DFT results

G0W0 from r²SCAN (with r²SCAN's spin-orbit coupling added) gives Li2CaGeO4 (No. 121) a lowest direct bandgap relative to the fundamental bandgap (one-shot GW with spin-orbit interaction) of 0.05 eV.
G0W0 from r²SCAN (with r²SCAN's spin-orbit coupling added) gives calcite-type InBO3 a lowest direct bandgap relative to the fundamental bandgap (one-shot GW with spin-orbit interaction) of 0.48 eV.
G0W0 from r²SCAN (with r²SCAN's spin-orbit coupling added) gives LiSrP (No. 194) a lowest direct bandgap relative to the fundamental bandgap (one-shot GW with spin-orbit interaction) of 0.10 eV.
G0W0 from r²SCAN (with r²SCAN's spin-orbit coupling added) predicts that Hg2GeSe4 (No. 82) has a lowest direct bandgap relative to the fundamental bandgap (one-shot GW with spin-orbit interaction) of 0.00 eV.
G0W0 from r²SCAN (with r²SCAN's spin-orbit coupling added) predicts that double perovskite Ba2InSbO6 has a lowest direct bandgap relative to the fundamental bandgap (one-shot GW with spin-orbit interaction) of 0.00 eV.